DFT results

Task: estimate the r²SCAN+rVV10 with HSE06 band edges result for As on the Te site in CaTe$_2$ [Pa$\bar{3}$, No. 205].
Answer: (1+/3+) transition level above the valence band 0.08 eV, (1+/3+) transition level below the conduction band 2.51 eV, (0/1+) donor level above the valence band 0.89 eV, (0/1+) donor level below the conduction band 1.70 eV, (1−/0) acceptor level above the valence band 1.02 eV and (1−/0) acceptor level below the conduction band 1.57 eV